Pd$_2$AuIn$_3$ (space group P$\bar{3}$m1, No. 164) by HSE06 hybrid DFT → lowest zone-center optical phonon frequency (negative if imaginary) 47.25 cm^-1
Zr$_2$HfN (space group Immm, No. 71) by DFT (PBEsol) → lowest zone-center optical phonon frequency (negative if imaginary) 129.8 cm^-1, e-ph coupling constant 0.364, mean free path l$_e$ of conduction electrons at 300 K 5.446 nm